Crystal	System	Method	Remark	Result
transition state for diffusion of P into the Si-terminated hexagonal MoSi2(10-11) surface	1.4 P atoms/nm², between its most stable site on the surface and that up to 2.15 Å deep	rev-vdW-DF2	the saddle leads to a state with a displaced host atom	vibrational wavenumber of P in the frozen host (lower of two modes normal to the path) 263 cm^-1; vibrational wavenumber of P in the frozen host (upper of two modes normal to the path) 493 cm^-1
P(ads) on the W (100) facet	1.2 P atoms/nm², most stable site	rev-vdW-DF2	-	frequency ν of the softest of the three localized P modes with the host held fixed 275 cm^-1; vibrational wavenumber of P in the frozen host (intermediate mode of three) 290 cm^-1; vibrational wavenumber of P in the frozen host (highest of its three modes) 292 cm^-1